Calculated properties

[PBEsol] Sn2Si4C5Ge in P2: computed largest spacing between adjacent energy levels near the Fermi level = 0.313 eV, computed energy gap between occupied and unoccupied states = 0.313 eV
[r²SCANh] trigonal Al3As5Ga5P3 in P3m1, point defect In_Ga (site 1 of 5), 1 out of 15: computed largest spacing between adjacent energy levels near the Fermi level = 1.837 eV, computed energy gap between occupied and unoccupied states = 1.837 eV